r²SCAN gives Fe5Ni3 (space group Cmmm) an enthalpy of formation of 0.0 eV atom⁻¹.

r²SCAN predicts that orthorhombic TiZrSiGe (space group Pmmm) has an enthalpy of formation of -0.5 eV atom⁻¹.